Simulation summary

rhombohedral TaNbCN (R3m, rhombohedral), Ti_Nb, 1 in every 7 substituted
functional: MACE-MPA-0 (machine-learned potential)
substitution energy E_sub: -1.31 eV

fluorite CaF₂
functional: WC
remark: doubtful: it includes the strain energy of another functional's geometry
formation energy from the elements: -3.94 eV/atom
expt.: formation enthalpy -1219.6 kJ/mol (fluorite, 298 K)

(110)-oriented tetragonal Ti₂Ag surface (I4/mmm, tetragonal), 8.1-Å-thick slab
functional: GGA-PBE
electronic density of states near the Fermi level (within about 0.2 eV): 1.428 states/eV per atom

cubic ordered CdSe₀.₇₅S₀.₂₅ (P4̄3m, cubic)
functional: PBEsol+D3(BJ)
formation energy from the elements: -0.52 eV/atom